DFT results

With r2SCAN, we obtain for Mo₂Ir₃B₅ (space group Imm2) an elastic constant C44 of 200 GPa, an elastic constant C55 of 159 GPa and an elastic constant C66 of 186 GPa.

Calculations on CuGa6Sb7Te8Cl24 (space group P-1) with HSE06 yield a computed bandgap energy of 1.96 eV.

With r2SCAN+rVV10, we obtain for Ba₂RhP (space group Amm2) an interband contribution to ε2 at 3 eV of 9.5 and an interband contribution to ε2 at 5 eV of 7.5.

With r2SCAN, we obtain for HfNbMn₂ (space group I4/mmm) a hafnium electric field gradient (Vzz) of 4.45 ×10²¹ V/m², an EFG asymmetry parameter η at the Hf site of 0.00, an absolute value of the nuclear quadrupole coupling constant of hafnium of 363 MHz, a highest nuclear quadrupole resonance frequency of hafnium of 77.7 MHz, a niobium electric field gradient (Vzz) of -2.55 ×10²¹ V/m² and an EFG asymmetry parameter η at the Nb site of 0.00.